At the r2SCAN+rVV10 level, monoclinic Ru3Ni2Al5 (P2/m) shows a computed energy gap of 0.00 eV.

At the DFT (r2SCAN) level, AgInSTe (I212121) shows a computed energy gap of 0.68 eV.

At the DD-RSH-CAM+SOC level, rhombohedral Sc2Te3 (R-3c) shows a computed energy gap of 0.79 eV.

At the HSEsol level, AgCuHgPbTe4 (I-4) (on the lattice of AgCuHgGeTe4) shows a computed energy gap of 0.00 eV.

According to mBEEF, tetragonal Ge13C (I-4m2) (+2% biaxial strain in the (001) plane) has a computed energy gap of 0.00 eV.

According to hybrid DFT (HSE06), monoclinic Pd2AuIn4 (C2/m) (+4.5% shear strain between [010] and [001]) has a computed energy gap of 0.00 eV.

At the hybrid DFT (HSE06) level, tetragonal CsBaBi (P4/nmm) shows a computed energy gap of 1.05 eV.

According to DFT (r2SCAN), wurtzite BeO (P63mc) (-0.75% uniaxial strain along [0001]) has a computed energy gap of 8.55 eV. When unstrained BeO (P63mc) is measured, the band gap is 10.6 eV.

According to hybrid DFT (HSE06), tetragonal ordered SrS0.2Se0.8 (I4/mmm) (at 3 GPa) has a computed energy gap of 2.99 eV.

According to r2SCAN+rVV10, tetragonal NiAl4Si (P4/mmm) (on the lattice of PtAl4Si) has a computed energy gap of 0.00 eV.

At the BEEF-vdW level, tetragonal LaRu2Si2B (P4/mmm) shows a computed energy gap of 0.00 eV.

At the DFT (r2SCAN) level, tetragonal Ba3BeN2O (P4/mmm) shows a computed energy gap of 0.78 eV.

According to HISS, monoclinic Na2Ga2O2SSe (Pm) has a computed energy gap of 4.05 eV.

At the DFT-LDA level, orthorhombic ScZrNi2 (Amm2) shows a computed energy gap of 0.00 eV.

According to HISS, Heusler NbRu2Al (remark: doubtful) has a computed energy gap of 0.58 eV.

At the MS0 level, rhombohedral Mg5Zn (R32) shows a computed energy gap of 0.00 eV.